Calculated properties

Crystal & Space group & Functional & Result \\
\hline
Mg₁₂Ga₆Sn & R3̄, rhombohedral & DFT-r2SCAN & average net Bader charge per Mg atom 1.34 e; average net Bader charge per Ga atom -2.12 e; average net Bader charge per Sn atom -3.31 e \\
Sr₃PbF₈ & I4/mmm, tetragonal & DFT-r2SCAN & average net Bader charge per Sr atom 1.72 e; average net Bader charge per Pb atom 1.61 e; average net Bader charge per F atom -0.85 e \\
CaPd₁₀P₃ & Fm3̄m, cubic & DFT-r2SCAN & average net Bader charge per Ca atom 1.41 e; average net Bader charge per Pd atom -0.14 e; average net Bader charge per P atom 0.01 e \\
Na₃Eu(CO₃)₃ & Ama2, orthorhombic & DFT-r2SCAN & average net Bader charge per Na atom 0.90 e; average net Bader charge per Eu atom 2.15 e; average net Bader charge per C atom 2.36 e; average net Bader charge per O atom -1.33 e \\
BaSrGeSe4 & P21/m & r2SCAN+rVV10 & average net Bader charge per Ba atom 1.49 e; average net Bader charge per Sr atom 1.54 e; average net Bader charge per Ge atom 1.02 e; average net Bader charge per Se atom -1.01 e \\
MnRhIr₆ & P4/mmm, tetragonal & DFT-r2SCAN & average net Bader charge per Mn atom 1.01 e; average net Bader charge per Rh atom 0.18 e; average net Bader charge per Ir atom -0.20 e \\
rocksalt cerium monoxide & - & r2SCAN+U & average net Bader charge per Ce atom 1.47 e; average net Bader charge per O atom -1.47 e \\
Co₆Ga₅Ge & Cmmm, orthorhombic & DFT-r2SCAN & average net Bader charge per Co atom -0.30 e; average net Bader charge per Ga atom 0.35 e; average net Bader charge per Ge atom 0.04 e \\
LaY2ScS4 & P2/m & DFT-r2SCAN & average net Bader charge per La atom 1.51 e; average net Bader charge per Y atom 1.75 e; average net Bader charge per Sc atom 1.62 e; average net Bader charge per S atom -1.66 e \\
MgCrAs2O7 & P21/c & r2SCAN+U & average net Bader charge per Mg atom 1.79 e; average net Bader charge per Cr atom 1.54 e; average net Bader charge per As atom 2.87 e; average net Bader charge per O atom -1.30 e \\
UAl₂Si & P4/mmm, tetragonal & DFT-r2SCAN & average net Bader charge per U atom 0.74 e; average net Bader charge per Al atom 0.21 e; average net Bader charge per Si atom -1.17 e \\
CsMnUS₃ & Cmcm, orthorhombic & r2SCAN+rVV10 & average net Bader charge per Cs atom 0.81 e; average net Bader charge per Mn atom 1.02 e; average net Bader charge per U atom 1.94 e; average net Bader charge per S atom -1.26 e \\
LaAgAu & Pmma, orthorhombic & DFT-r2SCAN & average net Bader charge per La atom 1.58 e; average net Bader charge per Ag atom -0.58 e; average net Bader charge per Au atom -1.00 e \\
RbNa₄Br₅ & C2/m, monoclinic & r2SCAN+rVV10 & average net Bader charge per Rb atom 0.81 e; average net Bader charge per Na atom 0.88 e; average net Bader charge per Br atom -0.86 e \\
Cu₆TaNbSe₈ & F4̄3m, cubic & DFT-r2SCAN & average net Bader charge per Cu atom 0.35 e; average net Bader charge per Ta atom 1.67 e; average net Bader charge per Nb atom 1.55 e; average net Bader charge per Se atom -0.67 e \\
CuInHfS₃ & Cmcm, orthorhombic & DFT-r2SCAN & average net Bader charge per Cu atom 0.45 e; average net Bader charge per In atom 0.77 e; average net Bader charge per Hf atom 2.20 e; average net Bader charge per S atom -1.14 e \\